Computed values

DFT (PBEsol) predicts that Mg3STe2 (Immm) has a lattice constant a of 3.984 Å, a unit cell dimension b of 5.690 Å, a length of lattice vector c of 12.12 Å, a calculated density of 4.352 g/cm³, an average nearest-neighbor distance of 2.745 Å and a mean interatomic distance between sulfur and its 6 nearest neighbouring atoms of 2.702 Å.
LDA (VWN) predicts that a two-dimensional (2D) nanosheet of SnSTe (P3m1) (2 layers) has a DOS within ~0.2 eV of EF of 0.370 states/eV per atom.
DFT (r2SCAN) predicts that the point defect Se_Sb (site 2 of 2) in Ga2AsSb (R3m) (1 in 8) (remark: doubtful) has a substitutional energy of -0.1 eV.
PET-OMAD-S (machine-learned potential) gives NbTiGe2Si2 (C2) a formation energy of -0.6 eV atom⁻¹.